{"formula": "gas-phase reaction Pt(CH3)2(cod) → Pt(CH3)(cod) + CH3", "case": "cod: 1,5-cyclooctadiene", "xc": "a collision-limit estimate on ωB97M-V//PBE0-D3(BJ) with Lindemann falloff", "remark": "not checked against measurements", "log10 of an upper bound on the rate constant in s⁻¹ (300 °C, in 100 Pa of N2)": -7.9}
{"formula": "amorphous In-Ga-Zn-O (In:Ga:Zn = 1:3:2)", "case": "Zn atom (bonded to 5 O; 3.56 Å from the defect) at an O vacancy (charge +2; the missing O was bonded to 1 In, 1 Ga and 2 Zn; nearest metals In at 2.4 Å, Zn at 2.5 Å, Zn at 2.8 Å, Ga at 3.0 Å and Ga at 3.3 Å)", "xc": "HSE06 on r²SCAN geometries", "remark": "such values missed their lab check; a learned potential made the glass", "quadrupole coupling C_Q of ⁶⁷Zn [MHz]": 17.1}
{"formula": "gas-phase oxidative addition IrCp(CO) + HCl → IrHCpCl(CO)", "xc": "CCSD(T)//ωB97X-D3(BJ)", "remark": "the same calculation in ωB97M-V missed its lab check on transition metals' reaction enthalpies; strong spin-orbit coupling is left out", "reaction enthalpy at 298 K [kJ/mol]": -243.2}
{"formula": "wurtzite GaN", "sg": "P63mc", "case": "La on Ga's site", "xc": "HSE06 hybrid DFT", "remark": "a charge may not be stable", "highest stable charge [e]": 1, "lowest stable charge [e]": 0.00}
{"formula": "gas-phase reaction SiH2(NHtBu)2 → SiH(NHtBu)2 + H", "xc": "a collision-limit estimate on r²SCAN-D4//PBE0-D3(BJ)", "remark": "not checked against measurements", "log10 of an upper bound on the high-pressure rate constant in s⁻¹ (200 °C)": -23.9, "log10 of an upper bound on the high-pressure rate constant in s⁻¹ (300 °C)": -16.7, "log10 of an upper bound on the high-pressure rate constant in s⁻¹ (400 °C)": -11.7}
{"formula": "Mo(CH2CHCHCH2)3 (g) + 12 HCOOH (g) = Mo (s) + 24 CO (g) + 21 H2 (g)", "xc": "ωB97M-V with measured sublimation enthalpies", "remark": "this method missed its lab check", "reaction enthalpy at 298 K [eV]": 16.58}
{"formula": "the gas-phase dissociation SnF3(NH2) → SnF2(NH2) + F", "xc": "CCSD(T)//ωB97X-D3(BJ)", "remark": "not checked against measurements", "bond dissociation energy at 0 K [eV]": 4.78}
{"formula": "amorphous In-Ga-Zn oxide (In:Ga:Zn = 1:4:1)", "case": "In atom (neighbours O at 2.06, 2.11, 2.14, 2.19, 2.23 and 2.49 Å; nearest metal Ga at 3.07 Å; 3.96 Å from the defect) at an O vacancy (charge +1; the missing O was bonded to 2 Ga; nearest metals Ga at 1.9 Å, Ga at 2.4 Å, Zn at 2.7 Å, Ga at 2.9 Å and Zn at 3.0 Å)", "xc": "LAK on r²SCAN geometries", "remark": "a learned potential made the glass; this form is never the stable one in HSE06", "net s spin on the atom (in its PAW sphere) [electrons]": 0.002, "net p spin on the atom (in its PAW sphere) [electrons]": 0.000, "net d spin on the atom (in its PAW sphere) [electrons]": 0.000}
{"formula": "amorphous SiO2 with 4.1 OH per nm²", "case": "reaction O-H* + Hf(NMe2)4 → O-Hf(NMe2)3* + HNMe2 (Hf(NMe2)4 = tetrakis(dimethylamido)hafnium) at a full inhibitor layer of 1,3-diisopropylimidazol-2-ylidene (bound by IiPr + H* → C9H17N2*; 0.7 per nm²), 1.45 nm² cell, gas at 10 Pa", "xc": "transition-state theory on optB88-vdW//r²SCAN+rVV10", "remark": "not checked against measurements; from a constrained structure, not a true saddle; one patch of a glass that a learned potential made; the slab has a lower form; with estimated vibrations", "log10 of the net rate per site in s⁻¹, ignoring competing reactions (150 °C)": 4.1, "log10 of the net rate per site in s⁻¹, ignoring competing reactions (250 °C)": 4.1, "log10 of the net rate per site in s⁻¹, ignoring competing reactions (350 °C)": 4.0}
{"formula": "Pb", "sg": "Fm-3m", "case": "step along [011] on the (100) surface, unreconstructed, one layer high, from the vicinal (9 -1 1) surface with terraces 15.7 Å wide", "xc": "r²SCAN+rVV10 on rescaled PBEsol geometries", "remark": "this method missed its lab check; not converged with the slab's thickness or the k-mesh", "step formation energy per period [meV]": 80, "step formation energy per length [meV/Å]": 22.7}
{"formula": "gaseous YH(OEt)", "case": "name: ethoxohydridoyttrium", "xc": "ωB97M-V//ωB97X-D3(BJ)", "remark": "not checked against measurements", "adiabatic electron affinity [eV]": 0.78}
{"formula": "isolated V atom on substrate-free 1T-PtSe2 single layer with a cross-layer Se vacancy pair on nearest-neighbour top and bottom sites", "xc": "HSE06+rVV10 on r²SCAN+rVV10 geometries", "remark": "the same calculation in r2SCAN+rVV10 missed its lab check; a lower state that displaces an atom of the sheet isn't counted", "binding energy (at its deepest site, against the free atom, positive if bound) [eV]": 4.80, "energy relative to an adatom on the pristine sheet (at its deepest site) [eV]": -2.10}